Q: What does PET-MAD-S 1.6 (machine-learned potential) give for the IrCsS2(11-20) surface in P63/mmc (d_slab = 7.5 Å)?
A: The E_surf is 0.69 J m-2.